Calculated properties

VW2Mo (space group P4/mmm) was studied in r2SCAN, where its electric field gradient (EFG) Vzz at vanadium nuclei equals -0.23 ×10²¹ V/m², its EFG asymmetry parameter η at the V site equals 0.00, its unsigned quadrupole coupling constant (QCC) of V equals 0.285 MHz, its highest ν_NQR(V) equals 0.061 MHz, its electric field gradient (EFG) Vzz at tungsten nuclei equals -2.00 ×10²¹ V/m² and its EFG asymmetry parameter η at the W site equals 0.66.
Within r2SCAN, YTa6Sn6 (space group P6/mmm) is found to have a real part of the dielectric constant at a wavelength of 633 nm of 1.5 and an imaginary dielectric function ε2(633 nm) of 19.
Within r2SCAN, Sc8C3Se2 (space group No. 12) is found to have a formation energy of -0.95 eV/atom.
Within r2SCAN, Ca2MgPt3Zn4 (space group No. 115) is found to have a 11 component of the elastic stiffness tensor in Voigt notation of 104 GPa, a 12 component of the elastic stiffness tensor in Voigt notation of 72.2 GPa, a 13 component of the elastic stiffness tensor in Voigt notation of 78.2 GPa, a 33 component of the elastic stiffness tensor in Voigt notation of 144 GPa, a 44 component of the elastic stiffness tensor in Voigt notation of 31.5 GPa and a 66 component of the elastic stiffness tensor in Voigt notation of 34.3 GPa.
Y2Pt4CuAl3 (space group No. 115) was studied in r2SCAN, where its mean atomic volume equals 17.9 Å³ per atom.
Mg3AuZn8 (space group No. 160) was studied in r2SCAN, where its Bader partial charge averaged over Mg sites equals 1.58 e, its Bader partial charge averaged over Au sites equals -1.02 e and its Bader partial charge averaged over Zn sites equals -0.47 e.
Within r2SCAN, Sc10Ge3Te3 (space group No. 189) is found to have a bulk modulus B of 82 GPa.
C10H32CuN2O14P4 (space group No. 2) was studied in r2SCAN+rVV10, where its unsigned quadrupole coupling constant (QCC) of Cu equals 78.9 MHz and its highest ν_NQR(Cu) equals 39.5 MHz.